Computed values

## CoCuGa6 [P-6m2, No. 187]
PET-OMat-S (machine-learned potential) results
elastic modulus C11: 53.56 GPa
elastic modulus C12: 126.9 GPa
elastic modulus C13: 51.61 GPa
elastic modulus C33: 95.77 GPa
elastic modulus C44: -2.42 GPa

## WRh [Pm-3m, No. 221]
PET-OMat-S (machine-learned potential) results
remark: doubtful: the cell is unstable against strain in DFT
elastic modulus C11: -30.14 GPa
elastic modulus C12: 381.5 GPa
elastic modulus C44: 43.28 GPa

## TiO2 [P42/nmc]
DFT-PBEsol results
remark: doubtful: the cell is unstable against strain in DFT
elastic modulus C11: 299.4 GPa
elastic modulus C12: 331.1 GPa
elastic modulus C13: 67.60 GPa
elastic modulus C33: 193.9 GPa
elastic modulus C44: -152.0 GPa

## Li2CuAs [Fm-3m]
DFT-PBEsol results
remark: doubtful: the cell is unstable against strain in DFT
elastic modulus C11: 40.28 GPa
elastic modulus C12: 69.11 GPa
elastic modulus C44: 68.93 GPa